Simulation summary

Formula  Case  Theory  Remark  Result
isolated Rb⁰–Zr⁰ atom pair  lowest potential curve found, separated-atom asymptote set to zero  scalar-relativistic r²SCAN  not checked against measurements; r2SCAN's free Zr atom has a configuration that isn't the lowest in CCSD(T)  interaction energy (1.1 Å apart) 136.6 eV; interaction energy (1.2 Å apart) 92.89 eV; interaction energy (1.3 Å apart) 63.48 eV; interaction energy (1.4 Å apart) 43.67 eV; interaction energy (1.5 Å apart) 30.28 eV; interaction energy (1.6 Å apart) 20.84 eV
isolated Te⁰–Au⁰ atom pair  lowest potential curve found, separated-atom asymptote set to zero  scalar-relativistic ωB97M-V  not checked against measurements  interaction energy (0.9 Å apart) 536.4 eV; interaction energy (1 Å apart) 341.1 eV; interaction energy (1.1 Å apart) 218.0 eV; interaction energy (1.2 Å apart) 139.9 eV; interaction energy (1.3 Å apart) 89.68 eV; interaction energy (1.4 Å apart) 56.98 eV
isolated Br⁰–Te⁰ atom pair  lowest potential curve found, separated-atom asymptote set to zero  scalar-relativistic CCSD(T)  not checked against measurements  interaction energy (2 Å apart) 0.670 eV; interaction energy (2.2 Å apart) -1.556 eV; interaction energy (2.4 Å apart) -2.222 eV
isolated Si⁰–Re⁰ atom pair  lowest potential curve found, separated-atom asymptote set to zero  scalar-relativistic Hartree-Fock  not checked against measurements; lacks spin-orbit coupling, which matters here  interaction energy (0.9 Å apart) 192.3 eV; interaction energy (1 Å apart) 122.5 eV; interaction energy (1.1 Å apart) 79.14 eV; interaction energy (1.2 Å apart) 51.83 eV; interaction energy (1.3 Å apart) 34.03 eV; interaction energy (1.4 Å apart) 22.44 eV